DFT results

Crystal	Space group	System	Theory	Result
InY2	P63/mmc, #194	-	r2SCAN meta-GGA	lowest zone-center optical phonon frequency (negative if imaginary) 67.72 cm⁻¹
AgIn5	P-62m	-	DFT (PBEsol)	lowest zone-center optical phonon frequency (negative if imaginary) 32.25 cm⁻¹
Zn2BeMgS4	P3m1, #156	-	SevenNet-0 (machine-learned potential)	lowest zone-center optical phonon frequency (negative if imaginary) 57.90 cm⁻¹
Na2K2OSe	P4mm, #99	-1.6% biaxial strain in the (100) plane	r2SCAN meta-GGA	lowest zone-center optical phonon frequency (negative if imaginary) -36.28 cm⁻¹; ε_∞ (isotropic average) 3.365; long-wavelength index of refraction (isotropic average) 1.835
Sn6SiC	P3m1, #156	+0.75% biaxial strain in the (0001) plane	r2SCAN meta-GGA	lowest zone-center optical phonon frequency (negative if imaginary) 29.16 cm⁻¹
MoV6	R-3, #148	-3% biaxial strain in the (0001) plane	DFT (PBEsol)	lowest zone-center optical phonon frequency (negative if imaginary) 151.5 cm⁻¹
MnSTe	F-43m	-	PET-OMat-S (machine-learned potential)	lowest zone-center optical phonon frequency (negative if imaginary) 105.0 cm⁻¹
FeCuC5N6O	I4mm	+1.2% biaxial strain in the (001) plane	HSE06 hybrid DFT	lowest zone-center optical phonon frequency (negative if imaginary) 40.84 cm⁻¹
NbLuSi	P4/nmm, #129	on the lattice of YNbSi	r2SCAN meta-GGA	lowest zone-center optical phonon frequency (negative if imaginary) 87.24 cm⁻¹
ordered V5In0.5Ga0.5	C2/m, #12	-	r2SCAN meta-GGA	lowest zone-center optical phonon frequency (negative if imaginary) 80.43 cm⁻¹
YAgSn2S4	P2/m	-2% uniaxial strain along [001]	r2SCAN meta-GGA	lowest zone-center optical phonon frequency (negative if imaginary) -44.87 cm⁻¹
GaRb2H5	I4mm, #107	-	HSE06 hybrid DFT	lowest zone-center optical phonon frequency (negative if imaginary) -352.9 cm⁻¹